Computed values

Sc3C4 (space group P2/c) | r2SCAN | volume: 12 Å³ per atom
cubic intermetallic ScPt₆In (space group No. 225) | r2SCAN | net magnetic moment: 0.0 μB per atom
PtSnS4 (space group P2/m), carriers: electrons, per-atom: 0.05 | r2SCAN | superconducting temperature with 0.05 electrons per atom in r2SCAN: 3.1 K | superconducting temperature by anisotropic theory with 0.05 electrons per atom in r2SCAN: 3.6 K | electron-phonon coupling λ with 0.05 electrons per atom in r2SCAN: 0.51 | logarithmic mean energy of the phonons that couple with 0.05 electrons per atom in r2SCAN: 22.0 meV
rhombohedral silver zinc scandium telluride AgZnScTe₃ (space group No. 160) | r2SCAN | calculated least direct gap: 1.25 eV
rhombohedral niobium tin germanide Nb₁₂SnGe₃ (space group No. 167) | r2SCAN | net magnetic moment: 0.0 μB per atom
Tl4Si2Te5Se (space group C2) | r2SCAN+rVV10 | density: 6.25 g/cm³ | energy above competing phases: 44 meV/atom | cohesive energy: 3.13 eV/atom
rhombohedral intermetallic Cs₆CdIn₆Sn₆ (space group No. 148), (101̄1) surface plane | r2SCAN | surface energy: 0.2 J/m²
triclinic Sc₂Y₂Te₃Se₂S₂ (space group No. 2), temperature: 300 | Boltzmann equation in r2SCAN | mean lattice thermal conductivity at 300 K by the Boltzmann equation in r2SCAN: 1.98 W/(m K) | lattice thermal conductivity in its worst direction at 300 K by the Boltzmann equation in r2SCAN: 1.09 W/(m K) | ratio of the best direction's lattice thermal conductivity to the worst's at 300 K by the Boltzmann equation in r2SCAN: 2.37 | mean width of the phonons, as a share of their frequency, at 300 K by the Boltzmann equation in r2SCAN: 2.36 % | share of the lattice thermal conductivity that is tunnelling between modes at 300 K by the Boltzmann equation in r2SCAN: 7.65 %